Calculated properties

| crystal | system | method | remark | shift of the onset of the O K-edge absorption (relative to the same atom without the defect) [eV] | shift of the centroid of the O K-edge absorption (relative to the same atom without the defect) [eV] |
|---|---|---|---|---|---|
| a-InGaZnO4 | O atom (of a hydroxyl; neighbours Ga at 1.89 Å (which has 4 O), Zn at 2.01 Å (5 O); H at 0.971 Å; 0.97 Å from the defect) at interstitial H (charge +1; as a hydroxyl; nearest metals Zn at 2.2 Å, Ga at 2.4 Å, In at 2.7 Å, Ga at 2.8 Å and In at 2.9 Å) | r2SCAN with a full core hole | such values missed their lab check; a learned potential made the glass | 1.55 | 0.59 |